DFT results

1. Mo₂GeAs(112̄3) slab in No. 187: r²SCAN surface energy 2.03 J/m2
2. Hg₂Ni₃O₈ in No. 12: r2SCAN+U+rVV10 calculated band gap 0.66 eV
3. LiScPt in No. 63: BEEF-vdW density 7.82 g/cm³, states at Fermi level 0.54 per eV per atom
4. Ti₄RuOs₃ in No. 229, spin-orbit: if heavy: the Boltzmann equation for a metal (r2SCAN, scaled by Ziman's formula, with PBEsol's spin-orbit correction) phonon-limited resistivity at 77 K by Ziman's formula in r2SCAN, with any correction for spin-orbit coupling 0.49 μΩ cm
5. MgTiN₂ in No. 166: Meep, on r2SCAN with the gap of HSE06 wire-grid extinction ratio at 248 nm 15.7 dB, wire-grid transmittance at 248 nm 59 %
6. CuBS₂ in No. 33: HSE formation energy -0.46 eV/atom
7. Pt4SeS3 in I-42m, (102) surface: r²SCAN surface energy 1.04 J/m2
8. Dy₂RhCu(211) slab in No. 225: r²SCAN surface energy 1.32 J/m2
9. BaSiF6 in R-3: r²SCAN formation energy -3.84 eV/atom; vs measured: BaSiF6 (R-3m): formation enthalpy -2952 kJ/mol
10. Sc₄SiTe₃(011) slab in No. 13: r²SCAN surface energy 0.70 J/m2
11. Ir₂Si(111) slab in No. 225: r²SCAN surface energy 2.29 J/m2
12. Rb₂InGaTe₄ in No. 121: r2SCAN+rVV10 formation energy -0.87 eV/atom
13. Y6Cu11O24 in P-1: r2SCAN+U shear modulus 66 GPa, Young's modulus 174 GPa
14. B2AsP in Pna21: a thermal average over PBEsol's bands (fitted to HSE06's, with spin-orbit coupling) electrons' conductivity mass on HSE06's bands 0.377 mₑ
15. KNa3InGa3BiSb15 in Pm: HSE calculated least direct gap 0.64 eV
16. Pb₂SnO₆ in No. 136, temperature: 300, grain: 50: Boltzmann equation in PET-MAD, on a structure that the potential relaxed and DFT didn't mean lattice thermal conductivity in grains of 50 nm at 300 K by the Boltzmann equation in a learned potential 6.97 W/(m K)
17. Hf₂N in No. 136: r²SCAN density 13.37 g/cm³, energy above competing phases 13 meV/atom, cohesive energy 7.19 eV/atom, states at Fermi level 0.40 per eV per atom
18. NaBiTe₂ in No. 227: r²SCAN density 6.16 g/cm³, energy above competing phases -54 meV/atom, cohesive energy 2.62 eV/atom
19. Ta₂WAu₃ in No. 123: r²SCAN shear modulus 67 GPa, Young's modulus 182 GPa
20. Pb₄MgSe₅ in No. 12: r2SCAN+rVV10 calculated band gap 0.82 eV
21. Sr₂PbTiO₆(112) slab in No. 14: r²SCAN surface energy 1.05 J/m2
22. Y₈CoAl₇W₈O₄₈(110) slab in No. 1, no spin: r2SCAN+rVV10 (remark: may be polar) surface energy 1.72 J/m2
23. Ir₃PtGe₄ in No. 6, spin-orbit: if heavy: Eliashberg theory (on r2SCAN's linear response, with PBEsol's spin-orbit correction) superconducting temperature by isotropic Eliashberg theory 0.3 K, superconducting temperature by anisotropic Eliashberg theory in r2SCAN, with any correction for spin-orbit coupling 0.6 K, electron-phonon coupling λ 0.43, logarithmic mean energy of the phonons that couple in r2SCAN, with any correction for spin-orbit coupling 10.9 meV, Sommerfeld coefficient γ in r2SCAN, with any correction for spin-orbit coupling 8.06 mJ/(mol K²), London penetration depth without defects in r2SCAN, with any correction for spin-orbit coupling 63 nm
24. BeSe in No. 186: r2SCAN+rVV10 lattice thermal conductivity along a at 300 K by the Boltzmann equation in r2SCAN 84.12 W/(m K), lattice thermal conductivity along b at 300 K by the Boltzmann equation in r2SCAN 84.12 W/(m K), lattice thermal conductivity along c at 300 K by the Boltzmann equation in r2SCAN 66.05 W/(m K), free path beyond which half of the heat is carried at 300 K by the Boltzmann equation in r2SCAN 120.1 nm, mean lattice thermal conductivity with one isotope of each element at 300 K by the Boltzmann equation in r2SCAN 178.02 W/(m K), share of the heat-carrying phonons' scattering that is by four-phonon collisions at 300 K by the Boltzmann equation in r2SCAN 7.4 %